crystal	space group	theory	remark	formation energy from the elements [eV atom⁻¹]
monoclinic SrCa<sub>4</sub>S<sub>5</sub>	C2/m	DFT-HSE06	-	-2.32
monoclinic WMo<sub>2</sub>S<sub>4</sub>Te<sub>2</sub>	Cm	r2SCAN+D3(BJ)	-	-0.77
Hf3ZrN4	P63/mmc	OFR2	doubtful: it includes the strain energy of another functional's geometry	-2.00
InAl4P5	I-4	PET-OMat-S (machine-learned potential)	-	-0.55
Al3GaSb4O16	C2	DFT-r2SCAN	-	-2.22
Ti4Mo4C3N5	P3m1	MACE-MPA-0 (machine-learned potential)	-	-0.72
orthorhombic NbRu<sub>2</sub>NiAl<sub>2</sub>	Amm2	DFT-r2SCAN	-	-0.60
hexagonal CaHgO<sub>2</sub>	P6<sub>3</sub>/mmc	r2SCAN+D3(BJ)-ATM	-	-1.95
monoclinic Ta<sub>3</sub>NbSe<sub>3</sub>S<sub>3</sub>	Pm	PET-OMat-S (machine-learned potential)	-	-0.88
tetragonal ZrIr<sub>2</sub>Ni	P4/mmm	LAK	doubtful: it includes the strain energy of another functional's geometry	-0.66
trigonal LaIrCoO<sub>6</sub>	P312	r2SCAN+rVV10	doubtful: it includes the strain energy of another functional's geometry	-1.81
monoclinic Pd<sub>5</sub>Te	C2/m	vdW-DF-cx	doubtful: it includes the strain energy of another functional's geometry	-0.13
tetragonal Co<sub>4</sub>Pt<sub>5</sub>Zn	P4/mmm	DFT-PBEsol	-	-0.15
orthorhombic BaPb<sub>4</sub>Te<sub>4</sub>S	Immm	MS1	doubtful: it includes the strain energy of another functional's geometry	-0.69
Y4TeSSe4	Cm	mBEEF	-	-2.08
IrCoGe2	Fm-3m	DFT (LDA)	doubtful: it includes the strain energy of another functional's geometry	-0.04
monoclinic Sb<sub>4</sub>SeTe<sub>5</sub>	P2/m	rev-vdW-DF2	-	-0.16
monoclinic Cu<sub>2</sub>Ni<sub>5</sub>	C2/m	DFT-PBEsol	-	0.03
tetragonal Ba<sub>4</sub>Zn<sub>6</sub>TlGaSn<sub>8</sub>	I-42m	SOGGA11	-	-0.53
SrCa2Mg3O6	C2/m	DFT-r2SCAN	-	-2.93
Sc2IrCo	Fm-3m	DFT-HSE06	doubtful: it includes the strain energy of another functional's geometry	-0.92
rhombohedral BaSr<sub>2</sub>Mg<sub>2</sub>In<sub>2</sub>	R-3m	AM05	doubtful: it includes the strain energy of another functional's geometry	-0.29
Y2Hf2Ir3	R-3m	DFT-r2SCAN	-	-0.97
monoclinic BaSr<sub>2</sub>S<sub>3</sub>	C2/c	DFT (LDA)	doubtful: it includes the strain energy of another functional's geometry	-2.26
Hf2TaSSe5	Cm	BEEF-vdW	doubtful: it includes the strain energy of another functional's geometry	-1.15
monoclinic MoVW<sub>2</sub>Se<sub>8</sub>	P2	MS2	doubtful: it includes the strain energy of another functional's geometry	-0.50
tetragonal LiCu<sub>2</sub>AgCl<sub>4</sub>	I-4	PET-OMAD-S (machine-learned potential)	-	-0.76
orthorhombic Ti<sub>3</sub>MoCo<sub>2</sub>Ge<sub>3</sub>	Amm2	SevenNet-0 (machine-learned potential)	-	-0.62
tetragonal Au<sub>5</sub>Sn<sub>4</sub>	I4/m	DFT-HSE06	doubtful: it includes the strain energy of another functional's geometry	-0.01
monoclinic La<sub>2</sub>Ru<sub>3</sub>RhSi<sub>2</sub>P<sub>2</sub>	C2	MACE-MPA-0 (machine-learned potential)	-	-1.05
monoclinic CoNi<sub>3</sub>B<sub>4</sub>	Pm	RPA@r2SCAN	-	-0.17
tetragonal RbMgBi	P4/nmm	DFT-HSE06	-	-0.57